Computed values

| Formula | Symmetry | Functional | Result |
|---|---|---|---|
| K2 O6 Te1 W1 | P2_1/m, no. 11 | HSE06 | calculated min. direct gap 4.48 eV; mass density 4.37 g/cc |
| ordered AgGeSbSe2.5S0.5 | Pc, no. 7 | r²SCAN | calculated min. direct gap 1.04 eV |